DFT results

(101) surface of α-cristobalite SiO2 with 4.9 Q³ silanols per nm², reaction O-ZnMe* + NH3 → O-Zn(NH2)* + CH4 (co-reactant's ligand exchange; following O-H* + ZnMe2 → O-ZnMe* + CH4; the grafted Zn is bonded to one O of the surface), 1.63 nm² supercell by transition-state theory on RPBE//r2SCAN+rVV10 (remark: r2SCAN+rVV10 missed its lab check on barriers) -> base-10 logarithm of the forward reaction rate (s⁻¹ per vacant site) for the gaseous reactant at 1 Torr and 100 °C -8.0, base-10 logarithm of the forward reaction rate (s⁻¹ per vacant site) for the gaseous reactant at 1 Torr and 200 °C -5.9, base-10 logarithm of the forward reaction rate (s⁻¹ per vacant site) for the gaseous reactant at 1 Torr and 300 °C -4.6, base-10 logarithm of the forward reaction rate (s⁻¹ per vacant site) for the gaseous reactant at 1 Torr and 400 °C -3.6, log10 of the first-order rate constant in s⁻¹ for barrier crossing from the adsorbed state at 100 °C -1.9, log10 of the first-order rate constant in s⁻¹ for barrier crossing from the adsorbed state at 200 °C 1.0
stepped Si(001)-(2×1) with rebonded SB steps, H-terminated except at the reaction site, reaction SiH3CH3(g) → SiH3* + CH3* (dissociative adsorption) at the two atoms of the upper terrace's last dimer (bare Si and bare Si), 4.73 nm² surface cell by transition-state theory on RPBE//r2SCAN+rVV10 (remark: r2SCAN+rVV10 missed its lab check on barriers; a bare dimer is flat rather than buckled in some state) -> log₁₀ of the rate of crossing the barrier from the gas, per free site, in s⁻¹, at p = 1 Torr and T = 400 °C -9.0, log₁₀ of the rate of crossing the barrier from the gas, per free site, in s⁻¹, at p = 1 Torr and T = 600 °C -6.5, log₁₀ of the rate of crossing the barrier from the gas, per free site, in s⁻¹, at p = 1 Torr and T = 800 °C -4.9, log₁₀ of the rate of crossing the barrier from the gas, per free site, in s⁻¹, at p = 1 Torr and T = 1000 °C -3.7
H-terminated Ge(110) (one H per surface Ge atom), etch step (*Ge)(*GeH)2Ge• + SF4(g) → (*Ge)(*GeH)2GeF + SF3(g) (the dangling bond taking F from SF4), 1.36 nm² surface cell by transition-state theory on RPBE//r2SCAN+rVV10 (remark: r2SCAN+rVV10 missed its lab check on barriers; semilocal DFT tends to lower or remove radicals' barriers) -> base-10 logarithm of the reaction rate in s⁻¹ per unoccupied site, starting from the gaseous reactant at 1 Torr and 25 °C -10.6, base-10 logarithm of the reaction rate in s⁻¹ per unoccupied site, starting from the gaseous reactant at 1 Torr and 250 °C -5.3, base-10 logarithm of the reaction rate in s⁻¹ per unoccupied site, starting from the gaseous reactant at 1 Torr and 600 °C -2.2
β-Si3N4(0001) with 6.0 Si-H and 6.0 NH per nm², etch step (*N)2(*NH)SiH + H2O(g) → (*N)2SiH(OH)···*NH2 (H2O adding across the Si-N back bond (to *NH)), 1.50 nm² surface cell by transition-state theory on HSE06-D3(BJ)//r2SCAN+rVV10 with a ωB97M-V cluster correction (remark: r2SCAN+rVV10 missed its lab check on barriers) -> base-10 logarithm of the reaction rate in s⁻¹ per unoccupied site, starting from the gaseous reactant at 1 Torr and 25 °C -20.0, base-10 logarithm of the reaction rate in s⁻¹ per unoccupied site, starting from the gaseous reactant at 1 Torr and 250 °C -10.7, base-10 logarithm of the reaction rate in s⁻¹ per unoccupied site, starting from the gaseous reactant at 1 Torr and 600 °C -5.7, base-10 logarithm of the first-order rate constant in s⁻¹ for reaction of the adsorbed reactant at 25 °C -15.1, base-10 logarithm of the first-order rate constant in s⁻¹ for reaction of the adsorbed reactant at 250 °C -3.7, base-10 logarithm of the first-order rate constant in s⁻¹ for reaction of the adsorbed reactant at 600 °C 2.4